Calculated properties

formula  symmetry  case  method  ΔH_sol(Ag on C site) [eV]  solution energy of Ag on the C site at saturation [eV]  volume change per Ag atom substituting for C [Å3]
Ta2Nb3C4  C2/m  dilute Ag solute  r2SCAN meta-GGA  5.00  5.00  14.0